Relaxed structures from a DFT study of interstitial O near the interface of orthorhombic Hf0.5Zr0.5O2(100) on amorphous SiO2

They can include metastable forms and reference structures, such as a clean host or a free molecule. Learned potentials proposed many of the starting structures, and made any amorphous part.

A periodic cell (Hf50O349Si74Zr50, charge -2), relaxed in HSE06:
523
Lattice="11.3553 11.343 0 -11.2586 11.343 0 0 0 25.8547" pbc="T T T"
O -1.61 7.977 0.026
O -1.57 19.33 0.028
O -0.094 10.239 0.057
O -4.511 12.403 0.146
O -0.053 21.594 0.051
O 2.892 6 0.165
O -6.35 7.641 0.248
O 4.957 7.648 0.25
O 6.793 12.404 0.185
O 2.933 17.341 0.173
O 0.358 6.781 0.323
O -4.036 8.843 0.259
O 7.27 8.85 0.264
O -1.94 13.214 0.256
O 9.363 13.225 0.278
O 0.395 18.128 0.326
O -8.856 10.926 0.374
O 2.461 10.924 0.389
O -6.338 15.495 0.389
O 4.954 15.48 0.403
Zr -2.145 15.465 0.948
Zr -2.19 4.123 0.962
Hf 1.104 4.975 0.973
Zr -8.85 13.174 0.967
Zr 2.459 13.175 0.965
Hf 1.143 16.318 0.964
Hf -7.745 9.309 1.088
Hf 3.564 9.304 1.095
Zr -0.01 8.585 1.221
Zr 0.036 19.938 1.216
Zr 4.649 5.838 1.318
Zr -4.47 10.696 1.278
Zr 6.837 10.69 1.302
Hf -5.345 14.128 1.345
Zr 4.701 17.177 1.315
Hf -3.078 7.395 1.411
Hf -0.799 11.94 1.435
Hf 10.508 11.946 1.446
Hf 5.958 14.126 1.371
Hf -3.032 18.743 1.416
O -2.517 10.742 1.738
O -0.396 3.708 1.844
O 8.793 10.751 1.754
O -7.017 12.969 1.778
O 4.289 12.959 1.786
O -0.352 15.05 1.832
O -4.71 6.2 1.869
O 1.861 8.458 1.896
O -4.67 17.559 1.878
O 1.907 19.805 1.89
O 2.009 3.405 2.44
O -5.984 10.09 2.402
O 5.318 10.084 2.418
O -3.579 14.674 2.411
O 7.736 14.668 2.431
O 2.059 14.751 2.43
O 0.929 1.091 2.458
O 0.979 12.431 2.451
O -2.417 5.611 2.59
O -1.404 7.93 2.574
O -2.376 16.955 2.585
O -1.353 19.273 2.571
O 3.183 5.586 2.656
O -7.159 7.921 2.669
O 4.151 7.915 2.68
O -0.285 10.232 2.693
O -4.785 12.37 2.717
O 3.246 16.929 2.657
O -0.234 21.576 2.695
O 6.518 12.365 2.753
O 0.697 6.155 2.937
O 0.75 17.49 2.928
O -3.82 8.687 2.96
O 7.486 8.701 2.962
O -8.291 10.747 3.013
O 3.016 10.739 3.022
O -5.976 15.406 2.98
O 5.34 15.4 2.991
O -1.517 1.634 3.101
O -1.474 12.976 3.082
Zr 0.249 2.851 3.627
Zr 2.416 7.33 3.639
Zr -6.657 11.862 3.619
Zr 4.639 11.851 3.629
Zr 0.3 14.192 3.615
Zr 2.468 18.669 3.629
Zr -4.245 5.122 3.663
Zr -2.043 9.695 3.737
Zr 9.269 9.694 3.743
Zr -4.205 16.466 3.657
Hf 3.421 4.084 4.023
Hf -1.006 6.307 4.035
Hf -5.655 8.593 3.97
Hf 5.652 8.592 3.984
Hf -10.046 10.88 3.987
Hf 1.256 10.88 3.988
Hf -3.315 13.16 4.008
Hf 7.997 13.157 4.033
Hf 3.476 15.424 4.02
Hf -0.955 17.64 4.023
O -7.756 13.341 4.449
O -0.961 4.251 4.522
O -5.475 6.536 4.463
O 5.836 6.539 4.478
O 1.258 8.799 4.509
O -3.213 11.11 4.505
O 8.113 11.108 4.535
O 3.563 13.34 4.452
O -0.918 15.588 4.506
O 1.31 20.144 4.501
O 0.507 1.283 5.021
O -6.248 10.345 5.016
O 5.069 10.348 5.034
O 0.56 12.627 5.008
O -3.971 14.905 5.039
O 2.749 5.824 5.124
O -1.736 8.104 5.067
O 7.35 14.908 5.056
O 2.807 17.159 5.111
O -1.688 19.435 5.058
O 1.677 3.557 5.229
O -2.83 5.833 5.224
O 1.726 14.897 5.204
O -2.782 17.165 5.223
O -7.354 8.075 5.265
O 3.957 8.083 5.282
O -0.581 10.376 5.266
O -5.085 12.643 5.294
O 6.255 12.637 5.341
O -0.534 21.718 5.277
O 0.187 6.545 5.718
O -4.341 8.827 5.66
O 6.979 8.827 5.666
O -8.826 11.098 5.699
O 2.485 11.097 5.701
O -2.09 13.376 5.718
O 9.23 13.377 5.749
O -6.577 15.621 5.697
O 4.741 15.608 5.698
O 0.247 17.884 5.698
Zr -2.202 4.094 6.311
Zr 4.564 6.351 6.304
Zr 0.068 8.649 6.296
Zr -4.463 10.899 6.283
Zr 6.853 10.891 6.304
Zr -8.968 13.146 6.285
Zr 2.355 13.154 6.285
Zr -2.155 15.42 6.301
Zr 4.624 17.686 6.289
Zr 0.124 19.969 6.284
Hf -3.184 7.45 6.614
Hf -7.671 9.675 6.615
Hf 3.64 9.693 6.634
Hf -0.901 11.983 6.606
Hf 10.406 11.976 6.621
Hf -5.415 14.224 6.646
Hf -3.136 18.766 6.606
Hf 1.354 5.149 6.671
Hf 5.905 14.225 6.67
Hf 1.414 16.477 6.651
O -4.877 6.255 7.101
O 1.916 8.574 7.136
O -2.632 10.829 7.133
O -0.321 15.349 7.146
O -4.843 17.595 7.115
O 1.961 19.913 7.133
O -0.367 3.996 7.17
O 8.677 10.842 7.184
O -7.149 13.11 7.17
O 4.187 13.092 7.171
O 0.819 1.141 7.59
O -5.916 10.237 7.631
O 5.404 10.238 7.649
O 0.869 12.497 7.562
O -1.362 19.292 7.641
O 3.133 5.678 7.697
O -1.408 7.982 7.656
O -3.653 14.783 7.694
O 7.682 14.788 7.711
O 3.19 17.012 7.669
O -2.528 5.711 7.846
O -0.272 10.253 7.843
O -2.501 17.035 7.846
O -0.23 21.563 7.833
O 1.969 3.413 7.937
O -7.053 7.979 7.863
O 4.253 7.996 7.886
O -4.778 12.51 7.897
O 2.05 14.742 7.88
O 6.565 12.515 7.982
O 0.748 6.297 8.339
O -3.788 8.572 8.325
O 7.517 8.58 8.315
O -8.258 10.838 8.346
O -1.502 13.085 8.348
O 0.805 17.608 8.329
O -1.534 1.779 8.407
O 3.059 10.84 8.374
O -6.033 15.317 8.4
O 5.305 15.328 8.395
Zr -4.363 5.234 8.912
Zr 2.474 7.47 8.903
Zr 9.226 9.72 8.893
Zr -2.079 9.808 8.917
Zr -6.529 11.995 8.937
Zr 0.241 14.221 8.934
Zr -4.329 16.559 8.921
Zr 2.552 18.75 8.901
Zr 0.168 2.898 8.957
Zr 4.777 12.005 8.977
Hf -1.102 6.475 9.203
Hf -10.088 10.813 9.159
Hf 1.211 10.879 9.205
Hf -1.035 17.719 9.207
Hf 3.41 4.063 9.349
Hf -5.608 8.69 9.272
Hf 5.701 8.716 9.295
Hf -3.338 13.239 9.297
Hf 3.474 15.381 9.345
Hf 7.983 13.276 9.355
O -5.613 6.603 9.668
O 5.7 6.621 9.687
O 1.178 8.806 9.663
O 1.273 20.105 9.659
O -0.971 4.396 9.828
O -3.236 11.217 9.825
O -0.983 15.674 9.804
O 8.331 11.286 9.963
O -7.754 13.327 9.962
O 3.622 13.354 9.971
O 0.618 1.215 10.102
O 0.801 12.64 10.06
O -6.205 10.454 10.206
O 5.191 10.485 10.236
O 2.817 17.16 10.237
O -1.658 19.464 10.225
O 2.717 5.859 10.256
O -1.715 8.229 10.254
O -2.882 6.014 10.404
O -0.637 10.522 10.425
O -3.987 15.03 10.394
O 7.379 15.071 10.395
O -2.853 17.283 10.411
O -0.539 21.689 10.367
O 1.62 14.934 10.496
O 1.597 3.564 10.628
O -7.433 8.186 10.554
O 3.889 8.235 10.56
O -5.14 12.81 10.56
O 6.274 12.803 10.629
O 7.042 8.958 10.929
O -2.106 13.488 10.94
O 0.01 6.616 11.01
O -4.395 8.897 10.952
O 4.73 15.642 11.048
O -6.621 15.676 11.037
O 0.083 17.842 11.023
O -2.121 2.229 11.122
O -9.02 10.87 11.108
O 2.254 10.866 11.144
Zr 0.168 19.954 11.44
Zr -2.256 4.306 11.487
Zr 4.442 6.447 11.455
Zr 0.104 8.778 11.46
Zr -9.085 12.907 11.501
Zr -2.234 15.56 11.478
Zr 4.503 17.732 11.45
Zr -4.65 10.95 11.594
Hf 10.046 11.755 11.647
Zr 2.223 13.035 11.585
Zr 6.752 10.966 11.68
Hf 1.206 5.307 11.846
Hf -3.025 18.882 11.835
Hf -3.081 7.603 11.855
Hf 1.274 16.472 11.948
Hf -1.389 11.833 11.981
Hf -5.383 14.4 12.073
Hf 5.997 14.4 12.124
O -4.916 6.359 12.157
O 6.373 6.404 12.151
O 1.792 8.308 12.305
Hf -7.959 9.493 12.297
Hf 3.307 9.588 12.344
O 1.838 19.636 12.321
O -0.442 4.011 12.52
O -2.947 10.792 12.473
O -0.434 15.26 12.525
O 0.273 1.499 12.599
O 8.474 11.127 12.578
O 0.478 12.804 12.595
O 2.981 5.852 12.821
O 3.013 17.264 12.807
O -1.391 8.18 12.901
O 3.589 12.32 12.938
O -1.371 19.529 12.886
O -0.295 21.683 12.936
O -2.512 5.835 12.984
O -0.342 10.335 13.039
O -7.794 12.385 12.96
O 2.246 14.717 12.966
O -2.48 17.134 12.978
O -6.177 10.407 13.059
O 5.199 10.389 13.095
O -5.178 12.607 13.075
O 6.196 12.6 13.125
O -3.771 3.81 13.217
O -6.672 7.742 13.185
O 4.612 7.748 13.204
O -3.878 15.196 13.194
O 1.888 3.291 13.28
Si 0.28 2.884 13.406
O 7.299 8.294 13.523
O -1.756 13.177 13.498
Si -0.345 13.916 13.462
Si -5.197 7.212 13.573
Si 6.106 7.259 13.571
O -4.01 8.253 13.564
O -6.73 14.784 13.564
O 4.759 14.796 13.629
Si -6.47 11.868 13.75
O 0.792 5.873 13.779
Si 4.893 11.862 13.776
O 0.835 17.171 13.819
Si -0.92 20.636 14.008
Si -3.462 5.165 14.138
Si -0.974 9.249 14.064
Si -3.459 16.504 14.127
O -8.582 9.866 14.181
O 2.692 9.885 14.233
Si 3.267 14.871 14.239
Si 2.269 6.151 14.319
Si 2.318 17.468 14.328
Si 3.165 3.532 14.374
O -4.804 5.995 14.615
O -4.764 17.39 14.616
O 0.353 20.096 14.827
O -0.27 2.68 14.864
O 0.293 8.711 14.891
O 0.255 14.131 14.921
O 9.21 9.599 15.13
O 3.013 16.231 15.095
O 2.896 4.912 15.16
O 2.525 7.453 15.217
Si 1.866 8.941 15.227
O -2.123 9.576 15.153
O 2.563 18.786 15.211
Si 1.929 20.279 15.172
O -6.484 12.029 15.378
O 4.867 12.039 15.404
O 2.977 13.722 15.367
O -2.582 5.015 15.487
O -8.367 13.732 15.493
O -2.574 16.326 15.473
O -10.913 11.64 15.989
O 0.492 11.674 16.037
Si -0.253 1.772 16.195
Si 0.009 13.203 16.207
Si 4.171 13.221 16.31
Si -7.121 13.181 16.353
O -1.724 18.684 16.448
O -1.773 7.366 16.513
O -1.581 13.102 16.532
O -6.131 14.467 16.545
O 5.132 14.525 16.535
O 9.55 12.937 16.607
Si -2.023 20.272 16.616
Si -1.893 5.778 16.747
Si -2.094 8.953 16.655
Si -1.838 17.093 16.707
O 1.845 20.904 16.691
O 1.77 9.542 16.755
O -0.445 16.337 17.046
O -0.503 5.018 17.089
Si 0.604 21.833 17.143
Si 0.547 10.517 17.181
O 0.538 2.635 17.311
O -3.524 9.148 17.447
O 7.813 9.133 17.423
O -0.872 9.725 17.407
O 0.727 14.009 17.415
O -3.699 14.369 17.365
O 7.551 14.434 17.362
O -0.793 21.015 17.392
O 3.711 12.79 17.823
Si -2.427 13.519 17.828
Si -5.16 14.874 17.769
Si 6.082 14.939 17.762
O -7.556 12.743 17.861
Si 8.747 13.515 17.876
Si -0.22 3.804 18.134
O -2.686 5.568 18.124
Si -0.117 15.176 18.143
O -2.609 16.907 18.104
O -5.13 16.45 18.171
O 6.135 16.512 18.176
O -10.436 11.321 18.503
O 0.8 11.346 18.555
O -2.946 12.206 18.603
O -1.563 3.085 18.724
O 8.136 12.28 18.702
O -1.454 14.449 18.74
Si -4.231 8.92 18.911
Si 7.104 8.902 18.886
Si -3.975 5.818 19.022
O 5.59 14.097 19.05
Si -3.897 17.135 19.008
O -5.652 14.036 19.061
O -5.845 9.045 19.204
O 5.492 9.057 19.179
O -3.981 7.39 19.323
O 7.318 7.365 19.286
Si -6.986 13.171 19.334
Si 4.264 13.212 19.303
O 0.67 4.302 19.359
O 0.732 15.741 19.361
O 1.309 6.862 19.695
O 1.368 18.281 19.726
O 7.824 9.94 19.898
O -3.543 9.989 19.909
O 0.603 9.334 20.041
Si 0.316 10.904 20.026
Si -2.768 11.399 19.981
Si 8.513 11.393 19.991
Si 0.382 22.304 19.981
O 10.087 11.254 20.104
O -6.58 11.841 20.129
O 4.686 11.886 20.103
O 0.619 20.733 20.1
O -1.234 11.131 20.286
O -3.844 5.071 20.441
Si 1.175 5.407 20.389
O 3.116 8.691 20.411
O -7.922 13.998 20.385
O 3.322 14.028 20.363
O -3.765 16.416 20.442
Si 1.243 16.818 20.403
O -8.207 8.761 20.468
Si 1.582 8.201 20.567
Si -6.599 8.798 20.639
Si 4.718 8.797 20.602
Si 1.616 19.609 20.615
O 2.638 5.064 20.94
O 2.709 16.464 20.944
O -10.251 11.794 21.143
O 1.074 11.727 21.167
O -3.307 12.315 21.176
O -6.16 15.716 21.219
O 5.137 15.664 21.249
O 8.049 12.194 21.289
Si 3.595 3.889 21.438
O -6.107 7.444 21.379
O 5.231 7.466 21.369
Si 3.612 15.24 21.433
O 0.2 5.514 21.681
O -6.203 9.942 21.719
O 5.078 9.963 21.669
Si -6.566 11.503 21.716
Si 4.725 11.527 21.684
Si 6.64 15.948 21.713
Si -4.659 15.98 21.71
O 0.258 16.9 21.688
O 1.084 7.929 22.088
O 1.121 19.318 22.132
O -4.03 14.624 22.294
O 7.313 14.595 22.258
O -7.988 11.746 22.384
O 3.326 11.768 22.397
Si -4.016 13.026 22.407
Si 7.296 13 22.429
O -5.508 12.421 22.516
O 5.79 12.431 22.492
Si -9.558 11.993 22.575
Si 1.752 11.968 22.593
O -4.8 5.758 22.849
Si 0.472 6.62 22.842
O -4.741 17.133 22.846
Si -5.831 7.009 22.918
Si 5.483 7.037 22.911
Si 0.514 17.993 22.86
O 3.393 3.641 23.031
O 3.383 14.988 23.021
O 1.407 2.128 23.162
O 1.424 13.442 23.173
O 4.108 6.688 23.662
O -0.884 6.769 23.699
O -10.079 10.922 23.682
O 1.254 10.887 23.699
O 4.153 18.008 23.677
O -0.849 18.129 23.704
O -5.125 8.205 23.771
O 6.177 8.236 23.77
O -3.17 12.728 23.76
O 8.112 12.727 23.801
O 1.641 6.224 23.864
O 1.679 17.578 23.877
Si 2.518 2.843 24.148
Si 2.533 14.177 24.143
Si 2.849 6.95 24.684
Si 2.896 18.29 24.692
O -7.949 13.072 24.982
O 3.346 13.076 24.978
O 2.687 8.474 25.181
O 2.74 19.818 25.178
Si -1.099 6.44 25.291
Si -5.421 8.668 25.274
Si 5.884 8.681 25.279
Si -10.165 11.094 25.273
Si 1.154 11.078 25.284
Si -3.319 13.237 25.267
Si 7.977 13.242 25.301
Si -1.062 17.792 25.293
O 1.878 3.578 25.5
O -0.612 4.8 25.546
O 1.904 14.917 25.494
O -0.574 16.15 25.535
O -6.09 10.095 25.646
O -3.8 14.739 25.627
O 5.216 10.104 25.663
O 7.496 14.745 25.654
O 0.589 1.216 25.79
O -2.651 5.893 25.831
O 0.642 12.545 25.788
O -2.611 17.244 25.833
